Calculated properties

Formula & Space group & Method & Net magnetic moment [μB per atom] \\
\hline
Ba2CrHfO6 & P4/mmm & HSEsol & 0.20 \\